r²SCAN+rVV10 predicts that Li4PoTe (P4/mmm) has an energy of mixing from Li2Po and Li2Te in the Fm-3m structure of 1.694 meV/atom.